Calculated properties

## germanium (Ge), substitutional sulfur dopant paired with a monovacancy, at the measured lattice, charge +1, spin 1/2, about Cs symmetry, nucleus: Ge with 3 Ge at 2.47 to 2.54 Å, 3.52 Å from the atom with the most spin, mean of 2 alike
DD-PBE0 on HSE06 geometries results
remark: probably depends on the cell's size; sensitive to the k-mesh; the isotropic part lacks core polarization
isotropic ⁷³Ge hyperfine constant: -31.3 MHz
⁷³Ge anisotropic hf coupling A$_{aniso}$ (A∥ = A$_{iso}$ + 2A_aniso): -1.84 MHz